Computed values

## interstitial H in the near-interface region of a pseudomorphic In₀.₅Ga₀.₅As/InP(001) heterostructure, 1.1 Å into the InP from interface 1, bonded to 1 P at charge +1, bonded to 2 In at charge -1, Fermi level at the VBM of In0.5Ga0.5As, against H2 molecules
r²SCAN results
remark: one site in one model; its depth differs with its charge; not checked against measurements
formation energy (charge +1): 0.76 eV

## near-interfacial oxygen vacancy in the HfO₂/GaAs(110) system, 2.0 Å into the amorphous HfO2 from interface 1, the upper (110) face of GaAs against HfO2, at a site bonded to 3 Hf, Fermi level at the VBM of GaAs, against O2 molecules
HSE results
remark: one site in one model; a lower structure may be missing; not checked against measurements
formation energy (charge +2): 5.51 eV

## V_O filled by one H in amorphous In-Sn-O, In:Sn = 9:1, averaged across sites, EF at the CBM, relative to half the O₂ and half the H₂ energies
DD-PBE0 results
remark: a learned potential made the glass; not checked against measurements; some of its traps are shallow in r2SCAN, and may ionise in a larger cell
formation energy (charge +1): 2.66 eV

## interstitial F in amorphous In-Ga oxide (In:Ga = 2:1), at a site where it rests at charge -1 as a fluoride ion, with F bonded to Ga at 1.98 Å, In at 2.26 Å, Fermi level at the conduction band minimum, against ½F2
r²SCAN results
remark: a learned potential made the glass; not checked against measurements; one site in one model
formation energy (charge -1): -3.01 eV

## SiH₂Cl on the Si-terminated (101̄2) surface of NbSi₂ precovered with 16.9 Nb/nm², surface cell area 1.53 nm²
RPBE//rev-vdW-DF2 results
remark: the same calculation in rev-vdW-DF2 missed its lab check on clean surfaces; the surface itself rearranges; the layer rearranges into a lower form than its reference; an adsorbed state may be short-lived; the layer is metastable
formation energy (against SiH4(g), HCl(g) and H2(g)): -2.32 eV
change in adsorption energy from the clean surface (positive if weaker): -1.30 eV

## substitutional nitrogen (N_O) near the interface in an amorphous HfO₂-on-In₃GaZn₂O₈ stack, both layers amorphous, 6.4 Å into the amorphous In3GaZn2O8 from interface 1, at a site bonded to 1 Ga + 2 In + 1 Zn, Fermi level at the VBM of amorphous In3GaZn2O8, against N2 molecules and O2 molecules
HISS results
remark: one site in one model; includes a wider rearrangement of the stack; not checked against measurements
formation energy (charge +3): -1.52 eV
formation energy (charge +2): 0.06 eV
formation energy (charge +1): 3.10 eV

## CH₃O(ads) on CO-precovered Ir(111) with a CO areal density of 3.9 × 10^14 cm⁻², surface cell area 1.03 nm²
rev-vdW-DF2 results
remark: this method missed its lab check on clean surfaces
formation energy (against CH4(g), H2O(g) and H2(g)): 1.26 eV
change in adsorption energy from the clean surface (positive if weaker): 0.14 eV

## interstitial H near SiO₂ on the (0001)/(000-1) faces of 4H-SiC, model 3, 2.0 Å into the amorphous SiO2 from interface 2, the C face, (000-1), of 4H-SiC against SiO2, bonded to 1 C at charge +1, bonded to 1 C at charge -1, Fermi level at the VBM of 4H-SiC, against H2 molecules
HISS results
remark: one site in one model; includes a wider rearrangement of the stack; its rebonding leaves an atom further out short of a bond; the H stays a proton, with its electrons on the stack's own atoms; not checked against measurements
formation energy (charge 0): 0.94 eV

## Cl interstitial in amorphous In-Zn-O (In:Zn = 1:5), mean across sites, EF at CBM, reservoir ½Cl₂
HSE results
remark: a learned potential made the glass; not checked against measurements
formation energy (charge -1): -0.64 eV

## one H₂O added to a-Ga-Zn-O (Ga:Zn = 2:1), either as a molecule or as 2 OH, averaged over sites adjacent to cavities, Fermi level at the CBM, with respect to gaseous H₂O
r²SCAN results
remark: a learned potential made the glass; not checked against measurements, and a related check on crystals missed; without dispersion
formation energy (charge 0, as two hydroxyls): -1.03 eV
formation energy (charge 0, as a whole molecule): -0.82 eV

## interstitial O near the interface of amorphous ZrO2 on amorphous Al2O3, 2.7 Å into the amorphous Al2O3 from interface 1, bonded to 1 Al + 1 O at charge +2, bonded to 2 Al + 1 Zr at charge -2, Fermi level at the VBM of amorphous ZrO2, against O2 molecules
HSE results
remark: one site in one model; not checked against measurements
formation energy (charge +2): -1.41 eV
formation energy (charge +1): 0.16 eV
formation energy (charge 0): 1.30 eV

## Al(N(CH3)2)2 adsorbed on Al/Rh-terminated RhAl(110) precovered with 11.9 Al per nm², surface cell area 1.01 nm²
rev-vdW-DF2 results
remark: this method missed its lab check on clean surfaces
formation energy (against Al(s), CH4(g), NH3(g) and H2(g)): 1.29 eV
change in adsorption energy from the clean surface (positive if weaker): 0.40 eV